According to hybrid DFT (HSE06), europium-doped ZrO2 in the polar Pca2_1 phase, Eu on 6.25% of cation sites with compensating V_O on 1.56% of O sites (at zero stress, single quasirandom Zr30Eu2O63 supercell without domain walls, tensor axes: 1 long axis, 3 along P (P = 0 in fluorite)) (remark: not checked against measurements) has a piezoelectric constant e33 of -0.83 C/m2, a piezoelectric constant e31 of -1.04 C/m2, a piezoelectric constant e32 of -1.45 C/m2, a piezoelectric constant e15 of -0.09 C/m2 and a piezoelectric constant e24 of 0.78 C/m2.

According to ωB97M-V/C-PCM//B3LYP-D4, HF2⁻-mediated Si–N bond breaking in the Si(NH2)2(OH)-NHSiH3 cluster model of silicon nitride in water (microsolvated by 4 extra waters, 1 mol/L etchant, associative route) (remark: this method missed its lab check) has a ΔG of the product complex vs. separated reactants (25 °C) of -9.1 kJ mol⁻¹.